compound  space group  case  functional  remark  result
HgN2  C2/m  -  WC  doubtful: it includes the strain energy of another functional's geometry  formation energy per atom 0.13 eV per atom
HfRh4Zn2Ga  P4/mmm  -  PET-MAD-S 1.6 (machine-learned potential)  without LO-TO splitting  highest phonon wavenumber at q = 0 (without LO–TO splitting) 234 cm^-1
Ga₆As₅N  P31m  -  GGA-PBEsol  -  volume per atom 20.3 Å³/atom
KMg2Cd2P3  R-3m  -  GGA-PBEsol  -  elastic-constant Debye temperature TD 323.6 K
BeCuAgGeSe4  I-4  -  r²SCAN  -  maximum phonon frequency at Γ (simulation cell) 475.8 cm^-1; enthalpy of mixing ΔH_mix from the I4̄2m end members BeCu₂GeSe₄ and BeAg₂GeSe₄ 15.72 meV atom⁻¹
ZrVGe  P4/nmm  -  r²SCAN  -  lowest ω_opt(Γ) (< 0 if imaginary) 124.7 cm^-1
Ba₃Sc₃Ge₂SbO₁₄  P321  -  GGA-PBEsol  -  formation energy per atom -2.71 eV per atom
HfIr₂Ga  I4/mmm  -  GGA-PBEsol  -  average DOS within approximately ±0.2 eV of the Fermi level 0.226 states/eV per atom; average Fermi velocity 8.738 10⁵ m/s
CsScMnCl₆  P312  -  revPBE0  -  maximum spin magnetic moment on a single atom 4.660 μB
Mg₅HgS₂Se₂Te₂  P1  -  r²SCAN  -  calculated smallest direct gap 1.861 eV
CsSiTe₃  P1̄  -  LDA  doubtful: it relaxed to a cell whose proportions differ from the given one's by over 8%; without LO-TO splitting  highest phonon wavenumber at q = 0 (without LO–TO splitting) 386 cm^-1
HfW₃Se₇Te  P3m1  -  rVV10  -  volume per atom 23.0 Å³/atom
NaRhSe2  R-3m  -  PBEsol on HSE06 bands with spin–orbit coupling  -  mean mobility of electrons over crystal directions at room temperature 249.8 cm² V⁻¹ s⁻¹; mobility of electrons within the basal plane at room temperature 288.4 cm² V⁻¹ s⁻¹; μe,∥c (300 K) 172.8 cm² V⁻¹ s⁻¹
WRuNi₂  I4̄m2  -  HISS  -  average DOS within approximately ±0.2 eV of the Fermi level 0.427 states/eV per atom; average Fermi velocity 5.353 10⁵ m/s; Hill shear modulus 127.7 GPa; Young's modulus (Voigt–Reuss–Hill average) 337.5 GPa; stiffness matrix element C11 404.7 GPa; stiffness matrix element C12 253.7 GPa
InGa₂Al  P4/mmm  -  OFR2  -  volume per atom 19.2 Å³/atom
Ti₆InSn  P6̄m2  on the lattice of Ti6InGe  r²SCAN  -  average nearest-neighbor distance ⟨dNN⟩ 2.869 Å; average nearest-neighbor distance at the 12-coordinate Sn site 2.886 Å